[GGA-PBEsol] GaZr2N in P63/mmc: shear modulus G = 98 GPa, modulus of elasticity = 243 GPa
[r²SCAN] Gd2NiRh in Pmc21: shear modulus G = 25 GPa, modulus of elasticity = 69 GPa
[r2SCAN+rVV10] Hg4Cd6SnSe12 in P-42m: shear modulus G = 14 GPa, modulus of elasticity = 37 GPa
[r2SCAN+rVV10] Pb2P2Se6 in P21/c: shear modulus G = 16 GPa, modulus of elasticity = 41 GPa